At the DFT-HSE06 level, rhombohedral HgCd4Se2Te3 (010) (R3m) (9.0 Å slab) shows an ionization energy of 5.83 eV.